| compound | symmetry | system | method | remark | result |
|---|---|---|---|---|---|
| CoWF6 | R-3 | - | PBEsol | - | atomic volume 14 Å3/atom |
| Ti2Fe3P2 | R3m, rhombohedral | - | WC | - | direction-averaged hole mass m_h (harmonic mean) 0.626 m_e |
| Co2N | Pnnm, orthorhombic | (001)-plane biaxial strain: +2.4%, cell clamped out of plane | mBEEF | - | computed band-gap energy 0.0 eV |
| Al6As5Sb | P3m1, trigonal | (0001) biaxial strain, ε = -1.5% | r2SCAN | without LO-TO splitting | highest Γ-point phonon frequency 399 cm-1 |
| ordered In0.5Al0.5Bi | I-42d, tetragonal | - | PBEsol | - | polycrystalline shear modulus in the Voigt-Reuss-Hill approximation 18.16 GPa; VRH Young's modulus 47.20 GPa; elastic constant C11 55.40 GPa; elastic constant C12 30.91 GPa; elastic constant C13 31.17 GPa; elastic constant C33 55.56 GPa |
| LiTaRuGe | F-43m, cubic | - | SCAN | - | enthalpy of formation -0.5 eV atom⁻¹ |
| Ge2In2Te5 | P-3m1 | - | rVV10 | without LO-TO splitting | highest Γ-point phonon frequency 173 cm-1 |
| NiSnO2 | P63/mmc | - | PBEsol | not the ground state; doubtful | elastic constant C44 34.89 GPa; Poisson's ratio (Voigt–Reuss–Hill average) 0.362; longitudinal wave velocity of the polycrystalline aggregate 5.518 km/s; transverse elastic wave velocity in the polycrystal 2.567 km/s; Θ_D (elastic) 371.9 K |